When Fe$_{6}$AlIn$_{3}$Si$_{6}$ (P1, triclinic) is calculated with HSE, the avg. distance from In to its 13 NNs is 2.818 Å.